Calculated properties

r²SCAN+D3(BJ) predicts that a nanosheet of TiSnSSe3 (Pm) (number of layers: 1) has a mean distance to the nearest neighbour of 2.550 Å, a height between the outermost atoms of 3.140 Å, a lattice constant a of 3.608 Å and a lattice constant b of 6.496 Å. GGA-PBEsol gives a (110)-oriented slab of Zr3Ag5 (thickness ≈ 7 Å, Au substituted for the outermost Ag) a mean distance to the nearest neighbour of 2.823 Å and a height between the outermost atoms of 4.823 Å. r2SCAN meta-GGA gives the (010) facet of Sc2ZrNiAu2Al3 (Amm2) (18.7 Å thick) a mean distance to the nearest neighbour of 2.639 Å, a distance between the film's outermost nuclei of 17.16 Å and a shortest distance between two atoms of 2.455 Å. r²SCAN+rVV10 predicts that a nanosheet of TiHf2S6 (P-31m) (number of layers: 2) has a mean distance to the nearest neighbour of 2.465 Å, a height between the outermost atoms of 8.706 Å and a mean spacing of the layers of 5.856 Å. HSE06+D3 gives a nanosheet of SrCdAsI (R-3m) (number of layers: 1) a mean distance to the nearest neighbour of 2.982 Å, a height between the outermost atoms of 11.24 Å and a lattice constant a of 4.514 Å. GGA-PBEsol predicts that a (110)-oriented slab of ScPt2In (thickness ≈ 7 Å, Cd substituted for the outermost In) has a mean distance to the nearest neighbour of 2.737 Å, a height between the outermost atoms of 5.287 Å and a distance from a replaced site to the nearest atom of the rest of the film of 2.867 Å. GGA-PBEsol gives a (001)-oriented slab of YAl (thickness ≈ 11 Å, Si substituted for the outermost Al) a mean distance to the nearest neighbour of 2.754 Å, a height between the outermost atoms of 8.790 Å and a distance from a replaced site to the nearest atom of the rest of the film of 2.543 Å. r2SCAN meta-GGA predicts that the (010) facet of TiMo (Pmmn) (6.7 Å thick) has a mean distance to the nearest neighbour of 2.615 Å, a distance between the film's outermost nuclei of 4.455 Å and a shortest distance between two atoms of 2.544 Å. r2SCAN meta-GGA gives the (001) surface of IrBiTe (P213) (16.3 Å film) a mean distance to the nearest neighbour of 2.656 Å, a distance between the film's outermost nuclei of 14.85 Å and a shortest distance between two atoms of 2.520 Å. HSE06+D3 predicts that a nanosheet of BiSeBr (bismuth selenobromide) (P3m1) (number of layers: 1) has a mean distance to the nearest neighbour of 2.907 Å, a height between the outermost atoms of 3.429 Å and a lattice constant a of 4.134 Å. GGA-PBEsol gives the (010) facet of Nb5Mo (Cmmm) (13.7 Å thick) a mean distance to the nearest neighbour of 2.730 Å, a distance between the film's outermost nuclei of 11.29 Å and a shortest distance between two atoms of 2.675 Å. GGA-PBEsol predicts that the (010) surface of LiSeAsS (Cm) (5.3 Å film) has a mean distance to the nearest neighbour of 2.336 Å, a distance between the film's outermost nuclei of 2.778 Å and a shortest distance between two atoms of 2.196 Å.